First-principles data

crystal, space group, case, theory, remark, result
(11-20) HgN2Sn surface, "P3m1, no. 156", slab thickness = 3.5 Å, DFT (LDA), doubtful, density of states within about 0.2 eV of the Fermi level 0.216 states/eV per atom
(100) C49-titanium disilicide surface, -, slab thickness = 8.9 Å, DFT (r2SCAN), -, density of states within about 0.2 eV of the Fermi level 0.542 states/eV per atom
(100) C6Nb3TaV2 surface, "C2/m, no. 12", slab thickness = 9.2 Å, DFT-PBEsol, -, density of states within about 0.2 eV of the Fermi level 0.460 states/eV per atom
(11-20) PtTe surface, "R-3m, no. 166", slab thickness = 5.9 Å, vdW-DF-C09, -, density of states within about 0.2 eV of the Fermi level 0.636 states/eV per atom
VS2, P63/mmc, "sheet, 2 layers", DFT (LDA), -, density of states within about 0.2 eV of the Fermi level 0.956 states/eV per atom; largest spin moment on one atom 0.004 μB
ordered Hf0.5Zr0.5C, "P-6m2, no. 187", -, PW91, -, density of states within about 0.2 eV of the Fermi level 0.137 states/eV per atom
(100) AuCuSn8 surface, "C222, no. 21", slab thickness = 10.0 Å, DFT (r2SCAN), -, density of states within about 0.2 eV of the Fermi level 0.427 states/eV per atom
(0001) dhcp cobalt metal surface, "P63/mmc, no. 194", slab thickness = 10.1 Å, DFT-PBE, -, density of states within about 0.2 eV of the Fermi level 0.975 states/eV per atom; spin polarisation near the Fermi level -67.55 %; largest spin moment on one atom 1.757 μB